Calculated properties

We ran r²SCAN+rVV10 on CsK<sub>2</sub>SnBS<sub>5</sub> (C2/c) and found that its density is 2.97 g/cm³, its energy above competing phases is 21 meV/atom and its cohesive energy is 3.84 eV/atom. When the (001) surface of HfZrFe<sub>4</sub>Si<sub>2</sub> (P4/mmm) (spin polarisation off) is calculated with PBEsol (remark: may be polar), the surface energy is 2.81 J/m². We ran r2SCAN on LiNbFeSi (F-43m) and found that its bulk modulus is 186 GPa. We ran r2SCAN on GdNi<sub>7</sub>O<sub>12</sub> (Im-3) and found that its volume is 9.2 Å³ per atom. When Sr<sub>3</sub>Rh<sub>8</sub>O<sub>16</sub> (Pmm2) is calculated with r2SCAN, the mean surface energy of the equilibrium shape is 1.02 J/m², the share of the equilibrium shape on its main form of face is 43 %, the flatness of the equilibrium shape is 2.06, the elongation of the equilibrium shape is 1, the sphericity of the equilibrium shape is 0.85 and the formation energy of a 5 nm particle is -1.315 eV per atom. When Cu3Al7O12 (P-31m) is calculated with r²SCAN, averaged at 300 K, over all directions, the mean hole mass is 5.71 mₑ. When NiCu<sub>2</sub>Zn<sub>2</sub> (I4/mmm) is calculated with r2SCAN, the shear modulus is 55 GPa and the Young's modulus is 146 GPa. We ran PBEsol on the (114) surface of AcCuSb<sub>2</sub> (I4/mmm) and found that its work function is 3.96 eV. We ran r2SCAN on the (001) surface of Ni<sub>6</sub>RhZn<sub>3</sub>Ga<sub>2</sub> (P1) and found that its adsorption energy of whole CH4 in r2SCAN is -0.08 eV. We ran HSE06 on TlZn<sub>3</sub>RhSe<sub>5</sub> (P3m1) (remark: with spin-orbit coupling) and found that its energy above competing phases is 31 meV/atom. We ran r²SCAN+rVV10 on the (105) surface of In<sub>4</sub>Sb<sub>3</sub>Se (I-42m) (remark: perhaps lowered by a distortion) and found that its surface energy is 0.50 J/m². We ran HSE06+D3 on Rb<sub>12</sub>As<sub>4</sub>Se<sub>11</sub> (P1) and found that its calculated band gap is 1.63 eV.